Calculated properties

crystal & case & functional & remark & d_min(C_ads-Ti_surf) [Å] \\
\hline
pyrrole adsorbed on TiN(111), with a full layer of O in the places of the next N & associative (non-dissociative) adsorption at 1.08 nm⁻² & vdW-DF2 & an idealized termination; a bond of the surface opens & 2.41 \\